According to HSE, the orthorhombic SrSeO₃(011) surface [Pnma] (top layer O, then Sr, from the bulk band edges) has a conduction band minimum below the vacuum level of 1.52 eV.
According to r²SCAN, the orthorhombic WCaBa₂N₄(001) surface [Fddd] (top layer Ba, then Ca, from the bulk band edges) has a conduction band minimum below the vacuum level of -0.10 eV.